At the r2SCAN, static, by perturbation theory level, LiGaH4 (space group I-4) shows a powder-averaged static SHG coefficient of 0.27 pm/V and a maximum static SHG coefficient for parallel polarizations of 0.37 pm/V.

According to r2SCAN, static, by perturbation theory, orthorhombic AlLaGeSe₄ (space group Ama2) has a powder-averaged static SHG coefficient of 28.85 pm/V and a maximum static SHG coefficient for parallel polarizations of 52.35 pm/V.

At the r2SCAN, static, by perturbation theory level, tetragonal VBeKO₄ (space group I-4) shows a powder-averaged static SHG coefficient of 3.70 pm/V and a maximum static SHG coefficient for parallel polarizations of 5.06 pm/V.

According to r2SCAN, static, by perturbation theory, monoclinic AlKHF₃ (space group Cm) has a powder-averaged static SHG coefficient of 0.53 pm/V and a maximum static SHG coefficient for parallel polarizations of 0.96 pm/V.

According to r2SCAN, static, by perturbation theory, trigonal LaGeTaO₆ (space group P312) has a powder-averaged static SHG coefficient of 0.76 pm/V and a maximum static SHG coefficient for parallel polarizations of 1.10 pm/V.

At the r2SCAN, static, by perturbation theory level, zinc-blende BP shows a powder-averaged static SHG coefficient of 8.71 pm/V and a maximum static SHG coefficient for parallel polarizations of 11.90 pm/V.

According to r2SCAN, static, by perturbation theory, LiBH4 (space group F-43m) has a powder-averaged static SHG coefficient of 0.01 pm/V and a maximum static SHG coefficient for parallel polarizations of 0.01 pm/V.

According to r2SCAN, static, by perturbation theory, orthorhombic TeSeO₄ (space group Cmc2₁) has a powder-averaged static SHG coefficient of 3.12 pm/V and a maximum static SHG coefficient for parallel polarizations of 6.87 pm/V.

At the r2SCAN, static, by perturbation theory level, rhombohedral Nb₂LiNaO₆ (space group R3) shows a powder-averaged static SHG coefficient of 14.10 pm/V and a maximum static SHG coefficient for parallel polarizations of 21.45 pm/V.

According to r2SCAN, static, by perturbation theory, trigonal Li₂B₃N₃Br₂ (space group P321) has a powder-averaged static SHG coefficient of 3.36 pm/V and a maximum static SHG coefficient for parallel polarizations of 4.87 pm/V.

At the r2SCAN, static, by perturbation theory level, orthorhombic RbAlSO₅H₂ (space group Ama2) shows a powder-averaged static SHG coefficient of 0.25 pm/V and a maximum static SHG coefficient for parallel polarizations of 0.55 pm/V.

According to r2SCAN, static, by perturbation theory, wurtzite MgTe has a powder-averaged static SHG coefficient of 5.25 pm/V and a maximum static SHG coefficient for parallel polarizations of 9.35 pm/V.

At the r2SCAN, static, by perturbation theory level, tetragonal BeSrSiO₄ (space group I-4) shows a powder-averaged static SHG coefficient of 0.88 pm/V and a maximum static SHG coefficient for parallel polarizations of 1.20 pm/V.

At the r2SCAN, static, by perturbation theory level, monoclinic Zn₂I₃Cl (space group C2) shows a powder-averaged static SHG coefficient of 7.11 pm/V and a maximum static SHG coefficient for parallel polarizations of 11.56 pm/V.

According to r2SCAN, static, by perturbation theory, monoclinic ZrBa₄B₉N₉F₁₂ (space group C2) has a powder-averaged static SHG coefficient of 3.64 pm/V and a maximum static SHG coefficient for parallel polarizations of 5.30 pm/V.

At the r2SCAN, static, by perturbation theory level, hexagonal CaCN₃H₃ (space group P-6) shows a powder-averaged static SHG coefficient of 2.93 pm/V and a maximum static SHG coefficient for parallel polarizations of 4.25 pm/V.

At the r2SCAN, static, by perturbation theory level, hexagonal CdLiBO₃ shows a powder-averaged static SHG coefficient of 2.20 pm/V and a maximum static SHG coefficient for parallel polarizations of 3.19 pm/V.

At the r2SCAN, static, by perturbation theory level, rhombohedral KBe₂C₂O₆F (space group R3) shows a powder-averaged static SHG coefficient of 0.99 pm/V and a maximum static SHG coefficient for parallel polarizations of 1.44 pm/V.

According to r2SCAN, static, by perturbation theory, ZnAl2Te4 (space group I-4) has a powder-averaged static SHG coefficient of 34.17 pm/V and a maximum static SHG coefficient for parallel polarizations of 46.68 pm/V.

At the r2SCAN, static, by perturbation theory level, cubic LuHO (space group F-43m) shows a powder-averaged static SHG coefficient of 3.47 pm/V and a maximum static SHG coefficient for parallel polarizations of 4.75 pm/V.

According to r2SCAN, static, by perturbation theory, rhombohedral CaBaTe₂S₆ (space group R3) has a powder-averaged static SHG coefficient of 92.15 pm/V and a maximum static SHG coefficient for parallel polarizations of 119.34 pm/V.

According to r2SCAN, static, by perturbation theory, triclinic Sc₂Li₄Si₂O₉ (space group P1) has a powder-averaged static SHG coefficient of 1.84 pm/V and a maximum static SHG coefficient for parallel polarizations of 2.69 pm/V.

According to r2SCAN, static, by perturbation theory, tetragonal Mg₃TeF₄ (space group P-4m2) has a powder-averaged static SHG coefficient of 0.06 pm/V and a maximum static SHG coefficient for parallel polarizations of 0.08 pm/V.

At the r2SCAN, static, by perturbation theory level, orthorhombic NbRbO₂Br₂ (space group Amm2) shows a powder-averaged static SHG coefficient of 10.55 pm/V and a maximum static SHG coefficient for parallel polarizations of 15.39 pm/V.